DFT results

formula & case & method & remark & atoms-in-molecules (AIM) charge on O in the ground state [e] & q$_{Bader}$(O) with the core hole (hole charge included) [e] \\
\hline
OH-terminated amorphous SiO$_{2}$ (4.1 OH nm⁻²) & surface O atom (bonded to Si, and to C of the adsorbate; 2.1 Å below the adsorbate-free surface's top heavy atom) beside reacted acetone (inserted into a surface Si-O bond), adsorbate coverage of 0.69 per nm² & r2SCAN on r2SCAN+rVV10 geometries & one small patch, and a learned potential made the glass; the surface is metastable, as it has a lower form; other products may be lower & -1.41 & -0.80 \\